Computed values

formula & symmetry & system & functional & r_min(Ca–N), charge state q = -1 [Å] & off-centre displacement of the Ca atom at charge -1 [Å] \\
\hline
wurtzite AlN & P63mc & Ca on Al's site & DD-RSH-CAM & 2.18 & 0.05 \\